Calculated properties

Mo(110)–amorphous Al₂O₃–Mo(110) junction with O added at an areal density of 6.2 nm⁻², Al atom (bonded to 4 O at 1.79 to 2.08 Å; 1.9 Å from the defect's centre; 2.9 Å into the amorphous Al2O3 from the electrode's outer plane) at an O vacancy (3.7 Å into the amorphous Al2O3 from the electrode's outer plane) in a stack by LAK ΔSCF on r²SCAN geometries (remark: atoms' shifts narrowly missed their lab check; one small model of the interface; the stack has a lower, rebuilt form; a final state screened by an electron from the metal, up to 1 eV under the poorly screened one; the frozen core made Al's shifts 12% off in test molecules) → Al 2p core-level shift relative to the same atom in the defect-free structure -0.60 eV
SnF₄(001), reaction Sn(C2H5)2* + 2 F* → Sn vacancy + SnF2(C2H5)2(g) at a top Sn atom (originally bonded to 6 F), 1.65 nm² cell by r²SCAN+rVV10 (remark: not checked against measurements; a state may be metastable) → desorption energy of the volatile etch product 3.71 eV